{"formula": "BaGeSiS4", "sg": "P2_1/m, monoclinic", "case": "potassium incorporated on the barium sublattice", "xc": "r2SCAN+rVV10 with HSE06 band edges", "remark": "further charges may be stable", "unpaired electrons (charge 0)": 1, "unpaired electrons (charge -1)": 0.00}
{"formula": "Na2Mn3Cl8", "sg": "R-3m, rhombohedral", "case": "(0001)-oriented surface, Na termination above 4 Cl, from the bulk band edges", "xc": "hybrid DFT (HSE06)", "ionization energy [eV]": 6.0}
{"formula": "gallium(III) iodate", "sg": "P6_3, hexagonal", "case": "missing gallium atom, in equilibrium with the competing phases the host would decompose into", "xc": "r2SCAN with HSE06 band edges", "remark": "further charges may be stable", "formation energy with Fermi level in mid gap [eV]": 2.67}
{"formula": "TlSbP2Se6", "sg": "P2_1, monoclinic", "case": "self-trapped hole", "xc": "r2SCAN+rVV10", "remark": "no self-trapped carrier was found", "trapping energy [eV]": 0.00}
{"formula": "CrBO3", "sg": "R-3c", "case": "(01-12) surface, ending in half a plane of BO over O, from the bulk band edges", "xc": "hybrid DFT (HSE06)", "ionization energy [eV]": 8.8}
{"formula": "W5Si3", "sg": "I4/mcm", "case": "dilute Fe solute", "xc": "DFT (r2SCAN)", "remark": "it replaces Si", "heat of solution at saturation [eV]": 0.22, "change of volume [Å³ per solute atom]": 0.4, "solute moment [μB]": 1.9}
{"formula": "alpha-tungsten monoboride", "sg": "I4_1/amd, tetragonal", "case": "dilute carbon incorporated on the boron sublattice", "xc": "DFT (r2SCAN)", "remark": "with a chemical potential of -0.72 eV for the replaced atom", "heat of solution from its element [eV]": 2.38}
{"formula": "NiInGaF6", "sg": "P312, trigonal", "case": "(0001)-oriented surface, half a plane of In termination above 3 F, from the bulk band edges", "xc": "r2SCAN+U", "ionization energy [eV]": 6.1}